First-principles data

| Crystal | Space group | Functional | Result |
|---|---|---|---|
| CsK2CuGe4 | Pnma | DFT (r2SCAN) | mass density 3.96 g/cm³; decomposition energy ΔEd (compound minus competing phases) 58 meV atom⁻¹; cohesion energy 2.92 eV per atom |
| YBi2SbTe6 | C2/m | r2SCAN+rVV10 | mass density 6.67 g/cm³; decomposition energy ΔEd (compound minus competing phases) 17 meV atom⁻¹; cohesion energy 3.30 eV per atom |
| HfNbNi2 | P4/nmm | DFT (r2SCAN) | mass density 10.81 g/cm³; cohesion energy 5.80 eV per atom; density of states at the Fermi energy 0.742 per eV per atom |
| Na2Mn2Si2O7 | P21/c | r2SCAN+U | mass density 3.23 g/cm³; decomposition energy ΔEd (compound minus competing phases) 3 meV atom⁻¹ |
| Sc3ZrN | P21/m | DFT (r2SCAN) | mass density 4.14 g/cm³; decomposition energy ΔEd (compound minus competing phases) 97 meV atom⁻¹; cohesion energy 5.30 eV per atom; density of states at the Fermi energy 0.80 per eV per atom |
| Co5Ga8 | Pm-3m | DFT (r2SCAN) | mass density 7.90 g/cm³; decomposition energy ΔEd (compound minus competing phases) 67 meV atom⁻¹; cohesion energy 3.70 eV per atom; density of states at the Fermi energy 0.47 per eV per atom |
| barium diazenide | I4/mmm | DFT (r2SCAN) | mass density 4.90 g/cm³; cohesion energy 4.55 eV per atom; density of states at the Fermi energy 0.086 per eV per atom |
| PdCrSe3 | Pm | r2SCAN+rVV10 | mass density 6.64 g/cm³; decomposition energy ΔEd (compound minus competing phases) 42 meV atom⁻¹; cohesion energy 3.81 eV per atom; density of states at the Fermi energy 0.35 per eV per atom |